{"formula": "C28H12F4N4O2S2", "sg": "P-1", "case": "pressure: 1 GPa", "xc": "DFT-LDA", "computed band gap Eg [eV]": 0.24}
{"formula": "C12H12Cl4AuN2", "sg": "P-1", "case": "pressure: 2 GPa", "xc": "HSE06+D3(BJ)", "computed band gap Eg [eV]": 0.00}
{"formula": "Be3Mg2SSe4", "sg": "R3m", "xc": "HSE", "computed band gap Eg [eV]": 3.34}
{"formula": "Al4InN2P3", "sg": "R3m", "case": "+1% biaxial strain parallel to (0001)", "xc": "r²SCAN", "computed band gap Eg [eV]": 0.30}
{"formula": "GeS4Sc6Sn", "sg": "C2/m", "xc": "HSE", "computed band gap Eg [eV]": 0.00}
{"formula": "N4Sc2SnZn", "sg": "Pm", "xc": "HSE", "computed band gap Eg [eV]": 2.00}
{"formula": "Cr3Fe2O12", "sg": "P2_1/c", "xc": "HSE", "remark": "not the ground state", "computed band gap Eg [eV]": 2.69}
{"formula": "monoclinic barium bismuthate", "sg": "C2/m", "xc": "vdW-DF2", "computed band gap Eg [eV]": 0.00}